When YHo3N4 [No. 221] is calculated with PET-OMat-S (machine-learned potential), the volume is 14.6 Å³/atom.